DFT results

La2O2S in P63/mmc by r²SCAN -> n-type DOS effective mass 1.7 m_0, effective conduction band density of states (300 K) 5.7e+19 per cm³, energy separation between the two lowest conduction bands 0.11 eV, hole effective mass 1.8 m_0, hole density-of-states effective mass 3.1 m_0, effective valence band density of states (300 K) 1.4e+20 per cm³
monoclinic CsRbTiSe2S in C2/m, #12 by r²SCAN+rVV10 shifted to the HSE06 gap -> nb(589 nm) 2.16, n (λ = 589 nm, E at 9° to a) 2.27, n(589 nm) nearly ⊥ ab 2.40
EuZnSi in P63/mmc by r²SCAN -> per-atom electron population of the occupied Eu(5d) states 1.8, DOS-weighted average of E − EF over occupied Eu 5d states -2.83 eV, per-atom electron population of the occupied Eu(4f) states 6.8, DOS-weighted average of E − EF over occupied Eu 4f states -0.31 eV, per-atom electron population of the occupied Zn(3d) states 9.9, DOS-weighted average of E − EF over occupied Zn 3d states -7.50 eV
orthorhombic Sr2Rh2ZnGa in Ibam, #72 by r²SCAN -> product of resistivity and electron mean free path along the least favourable axis 59.4 ×10⁻¹⁶ Ω m²
orthorhombic KPuIrO6 in Imma, #74 by r²SCAN+U -> magnetization 0.057 T, spin polarization P at the Fermi energy 52 %
monoclinic Cs2Cu3VF12 in C2/m, #12 by r²SCAN+U -> atomic volume 16 Å³/atom
tetragonal RhSbO4 in I41md, #109 by r²SCAN -> n-type DOS effective mass 0.48 m_0, effective conduction band density of states (300 K) 8.4e+18 per cm³, energy separation between the two lowest conduction bands 0.46 eV, hole effective mass 3.5 m_0, hole density-of-states effective mass 4.9 m_0, effective valence band density of states (300 K) 2.8e+20 per cm³
cubic Na8TiAs4 in Fd-3m, #227 by r²SCAN shifted to the HSE06 gap -> absorption coefficient at 589 nm from direct transitions 17 per μm, η_max of an ideal 0.5 μm thick solar cell (direct transitions only) 23.6 %
rhombohedral silver chromium disulfide in R-3m, #166 by r²SCAN -> computed rate of change of the minimum vertical gap with the natural logarithm of volume 1.54 eV, log-log slope of magnetic moment versus volume 0.48, bulk modulus B 70.7 GPa
tetragonal Ca2RhZn3Ge4 in P-4m2, #115 by r²SCAN -> absorptive part of the interband relative permittivity at 3 eV 12, absorptive part of the interband relative permittivity at 5 eV 8.3
orthorhombic Ba5TiN4F2 in Amm2, #38 by r²SCAN -> electron effective mass m* 0.89 m_0
monoclinic cobalt(III) phosphate in P21/c, #14 by r²SCAN+U -> magnetization M 0.0 μB/atom
cubic Er3Ni6Si2 in Im-3m, #229 by r²SCAN -> per-atom electron population of the occupied Er(5d) states 2.3, DOS-weighted average of E − EF over occupied Er 5d states -2.67 eV, per-atom electron population of the occupied Ni(3d) states 8.9, DOS-weighted average of E − EF over occupied Ni 3d states -2.22 eV, per-atom electron population of the occupied Si(3p) states 3.2, DOS-weighted average of E − EF over occupied Si 3p states -3.91 eV
orthorhombic Cs2TlI3 in Immm, #71 by HSE -> computed direct gap Eg^dir 4.13 eV, computed energy gap including spin-orbit interaction 3.61 eV, computed minimum vertical band gap in the presence of SOC 3.67 eV
rhombohedral trimanganese tellurate in R-3, #148 by r²SCAN+U -> average Bader volume of Mn 10.7 Å^3, average Bader volume of Te 8.5 Å^3, average Bader volume of O 13.6 Å^3
orthorhombic LiEuBS3 in Pnma, #62 by r²SCAN shifted to the HSE06 gap -> computed absorption threshold measured from the band-gap energy 0.00 eV, E_onset (direct absorption, α = 10/μm) 2.37 eV, absorption coefficient at 589 nm from direct transitions 5.1 per μm, η_max of an ideal 0.5 μm thick solar cell (direct transitions only) 21.0 %
orthorhombic ordered Sr1.5Ca0.5Bi in Ibam, #72 by r²SCAN+rVV10 -> largest magnetic moment from the spin density integrated over an atomic sphere 0.24 Bohr magnetons
orthorhombic Cd2ZnS3 in Imm2, #44 by r²SCAN -> mean atoms-in-molecules (AIM) charge on Cd 0.93 e, mean atoms-in-molecules (AIM) charge on Zn 0.97 e, mean atoms-in-molecules (AIM) charge on S -0.95 e
orthorhombic LaAuOS in Cmme, #67 by HSE -> computed band gap 1.6 eV
monoclinic Li2Th(AsO4)2 in P21/c, #14 by HSE -> computed direct gap Eg^dir 6.25 eV, computed energy gap including spin-orbit interaction 6.23 eV, computed minimum vertical band gap in the presence of SOC 6.23 eV
triclinic C10H14AuF3N5O2P in P-1, #2 by r²SCAN+rVV10 -> per-atom electron population of the occupied O(2p) states 4.7, band center ε_2p − E_VBM of occupied O states -3.29 eV, per-atom electron population of the occupied N(2p) states 3.8, band center ε_2p − E_VBM of occupied N states -4.96 eV, per-atom electron population of the occupied H(1s) states 0.6, band center ε_1s − E_VBM of occupied H states -5.81 eV
monoclinic ScZrCo in Cm, #8 by r²SCAN -> product of resistivity and electron mean free path along the least favourable axis 49.1 ×10⁻¹⁶ Ω m²
monoclinic Cu3(PO4)2·H2O in C2/c, #15 by r²SCAN -> B/G 2.31, speed of sound (longitudinal) 6.33 km s⁻¹, S-wave velocity VS 3.32 km s⁻¹, average acoustic velocity 3.71 km s⁻¹, Debye temperature θD 510 K, κ_min 1.5 W/m-K
PbMo6Se8 in R-3 by r²SCAN -> NN Mo–Se separation 2.51 Å, NN Pb–Se separation 2.93 Å